Calculated properties

At the r2SCAN+rVV10 level, fluorinated α-Al2O3(0001), with 15.3 bridging F per nm², after adsorbing 4.4 HF per nm² (1.37 nm² cell) (remark: a rebuilt layer, which a real surface needn't reach) shows a n_bb,broken per simulation cell of 11.
According to r2SCAN+rVV10, initially bare Mo(211), after adsorbing 8.3 S per nm² (0.97 nm² cell) (remark: a rebuilt layer, which a real surface needn't reach; r2SCAN+rVV10's magnetism here may be an artefact) has a n_bb,broken per simulation cell of 4.
According to r2SCAN+rVV10, the hydroxylated (111) surface of MgO bearing 13.1 bridging OH groups per nm², following replacement of 6.6 of these groups per nm² with bromine (0.92 nm² cell) (remark: a rebuilt layer, which a real surface needn't reach) has a n_bb,broken per simulation cell of 3.
According to r2SCAN+rVV10, originally bare ZrN(100) in which 9.5 N per nm² were replaced by 2 O apiece (0.84 nm² cell) (remark: a rebuilt layer, which a real surface needn't reach; the slab may be too thin) has a n_bb,broken per simulation cell of 5.
At the r2SCAN+rVV10 level, initially clean m-ZrO2(001) with 8.4 HCl/nm² adsorbed (rearranged structure) (1.07 nm² cell) (remark: a rebuilt layer, which a real surface needn't reach) shows a n_bb,broken per simulation cell of 4.